{"formula": "Ta2BSe2", "sg": "R-3m", "xc": "r2SCAN+rVV10", "remark": "metallic, and in good metals electrons carry most of the heat", "Pugh's ductility index (B/G)": 1.56, "speed of longitudinal sound waves [km s⁻¹]": 3.55, "transverse speed of sound [km s⁻¹]": 2.09, "average speed of sound [km s⁻¹]": 2.32, "characteristic Debye temperature Θ [K]": 264, "minimum lattice thermal conductivity κ_min [W m-1 K-1]": 0.63}
{"formula": "Zr2NbPt", "sg": "Ama2", "xc": "r2SCAN", "B0 [GPa]": 163}
{"formula": "La2SiTe", "sg": "P4/mmm", "xc": "HSE06", "calculated band-gap energy (incl. SOC) [eV]": 0.00}
{"formula": "MnIr2Ga8", "sg": "C2/m", "case": "Ir-193 Mossbauer data", "xc": "r2SCAN", "isomer shift (IS) at the Ir site relative to Ir metal [mm/s]": 0.10}
{"formula": "ThRhSn", "sg": "P-62m", "xc": "r2SCAN", "stiffness coefficient c11 [GPa]": 186, "stiffness coefficient c12 [GPa]": 86.9, "stiffness coefficient c13 [GPa]": 102, "stiffness coefficient c33 [GPa]": 209, "stiffness coefficient c44 [GPa]": 59.4}
{"formula": "Ca6VO8", "sg": "I4/mmm", "xc": "HSE06", "calculated energy gap [eV]": 2.73}
{"formula": "CsSrTiF6", "sg": "Imma", "xc": "r2SCAN+U", "CBM effective mass [m_0]": 10.00}
{"formula": "Ag2BiCuF8", "sg": "P-1", "xc": "r2SCAN+U", "product of resistivity and electron mean free path along the least favourable axis [×10⁻¹⁶ Ω m²]": 175, "transport spin polarization [%]": 100}